Computed values

tetragonal Sb3Sc2Zr [I4/mmm] by r²SCAN+rVV10 (remark: metallic, and in good metals electrons carry most of the heat) -> bulk over shear modulus 1.77, longitudinal sound speed 4.86 km/s, transverse sound speed 2.75 km/s, mean sound speed 3.06 km/s, Debye temperature 312 K, minimum lattice thermal conductivity 0.68 W/(m K)